Computed values

Ca3Ga2O6 [No. 139], +2% [100] uniaxial strain by r²SCAN => median energy of optical excitations 9.080 eV, strain energy 0.631 meV atom⁻¹, tension-positive uniaxial stress 0.918 GPa